* a shorted capacitor of wurtzite Al0.86Sc0.14N (0001) between N-ended NbN(111) electrodes, 8 cation planes thick, ordered alloy with zigzag chains of the rarer cation, rock-salt NbN strained to fit the film, single domain: r2SCAN+rVV10 (remark: not checked against measurements; an electrode reconstructed; an interface reacted) zero-field OOP polarization of the mid-film geometry (layered-hexagonal ref.) 119.7 μC cm⁻², electric flux density D at mid-thickness of the film 118.2 μC cm⁻², out-of-plane strain at the film center relative to bulk with the same in-plane lattice parameters -0.3 %
* β-Si3N4 (space group P63/m), Tc on Si's site, charge +2, spin 1/2, about Cs symmetry, nucleus: N with 2 Si at 1.79 Å and 1 Tc at 1.85 Å, 1.85 Å from the atom with the most spin: HSE06 ¹⁴N principal hyperfine coupling constant (smallest in magnitude) -4.53 MHz, intermediate-magnitude principal value of the ¹⁴N hyperfine tensor -4.65 MHz, ¹⁴N hyperfine A-tensor eigenvalue with the largest absolute value 28.2 MHz, core contribution to A_iso(¹⁴N) -10.6 MHz
* platinum dialuminide (space group Fm3̄m), P bound to the Al vacancy, P next to 4 Pt and 6 Al: r²SCAN closest P-Pt contact 2.48 Å, closest P-Al contact 2.98 Å, P offset from the closest perfect-lattice Al position (a vacancy) 0.00 Å
* an adatom of Ni on free-standing monolayer GeSe (puckered): r2SCAN+rVV10 (remark: an unsure charge correction; such values missed their lab check) ε(−2/−1) − Ev 1.42 eV, Ec − ε(−2/−1) 0.18 eV, position of the -1/-2 defect transition level relative to E_vac -3.56 eV
* amorphous indium gallium zinc oxide with an atomic ratio of In:Ga:Zn = 4:1:1, O atom (bonded to 4 In; 2.75 Å from the defect) at an O vacancy holding two H (charge +2; as one H on metal and a hydroxyl; the missing O was bonded to 3 In and 1 Zn; nearest metals In at 2.1 Å, In at 2.3 Å, Zn at 2.3 Å, In at 2.6 Å and Ga at 3.3 Å): r²SCAN (remark: not checked against measurements; a learned potential made the glass; without the cell's charged background, about 0.2 eV higher per unit of positive charge; with the core hole its sign may differ) initial-state O 1s core-level shift (CLS) from the mean O binding energy in the defect-free film 0.14 eV, O 1s binding energy shift without final-state effects, relative to the same atom in the absence of the defect 0.31 eV
* V_O defect in the interface region of a-Al₂O₃ on a-SiO₂, 5.2 Å into the amorphous Al2O3 from interface 1, total charge 0, reaction: among the atoms of the O vacancy + H2, a step that breaks Al-O, Al-H, Al-H, Al-O, Al-H and Al-O and forms Al-O, Al-O, Al-O and Al-H: HSE06 (remark: one path at one site in one model; the products have a lower arrangement; the end differs between HSE06 and r2SCAN; not checked against measurements) reaction energy 0.21 eV
* vapor-phase conversion of Ru(C₆H₆) into RuH(C₆H₆)(CH₃) via CH₄ oxidative addition: ωB97M-V//ωB97X-D3(BJ) (ωB97X-V for some structures) (remark: this method missed its lab check on activation energies; spin-contaminated; a lower saddle may exist; a far lower saddle may exist) singlet TS enthalpy at 298 K with respect to the isolated reactants (step 2 of 2) 17.9 kJ mol⁻¹
* the reaction PH3* → PH2* + H* on Al/Cu-terminated θ-CuAl2(101): harmonic transition-state theory on rev-vdW-DF2 (remark: this method missed its lab check on barriers) log10 of the rate constant of the forward reaction in s⁻¹ at 200 °C 6.1, log10 of the rate constant of the forward reaction in s⁻¹ at 300 °C 7.3, log10 of the rate constant of the forward reaction in s⁻¹ at 400 °C 8.1, log10 of the reverse rate constant in s⁻¹ at 300 °C, per site at unit coverages 3.4, log10 of the reactive sticking coefficient at 300 °C -3.6
* AlH₂(CH₂CHCH₂)/Ni₂Al₃(101̄1) (Al-terminated): rev-vdW-DF2 (remark: this method missed its lab check) surface binding energy of the adsorbate, Eb (negative if bound) -2.66 eV, formation energy, ΔE_form, using solid Al, CH₄ gas and H₂ gas as references 1.44 eV
* wurtzite AlN (space group P63mc), Hf on Al's site next to Zn on Al's site, charge -1, spin 1/2, about Cs symmetry, nucleus: Hf with 5 N at 2.04 to 2.90 Å, part of the defect and with the most spin: HSE06 (remark: hardly checked against measurements for such a metal; the orbital term is left out, and may be large; the isotropic part lacks core polarization) principal component of A(¹⁷⁷Hf) with the smallest absolute value 66.3 MHz, ¹⁷⁷Hf principal hyperfine coupling constant (middle by magnitude) 70.9 MHz, largest-magnitude principal value of the ¹⁷⁷Hf hyperfine tensor 140 MHz
* polar orthorhombic (Pca21) HfO2 with Ca on 6.25% of the cation sites and Nb on 12.5% of the cation sites, stress-free, one quasi-random Hf26Nb4Ca2O64 cell, single domain, axis 1 the long one and 3 along the polarization as counted from fluorite: PBEsol (remark: not checked against measurements; linear only in small strains) second-order elastic constant C44 80 GPa, second-order elastic constant C55 78 GPa, second-order elastic constant C66 118 GPa
* zinc monoxide, Cu_Zn–V_O center, net spin 1 μB at charge +2 and 0 μB at charge +1: HISS (remark: such values missed their lab check) photoluminescence linewidth at 0 K for recombination of a valence-band hole with the defect in charge state +1 0.47 eV